GGA-PBEsol gives Tl₄Sc₄Te₇Se (space group R3m) an average volume per atom of 30 A^3/atom.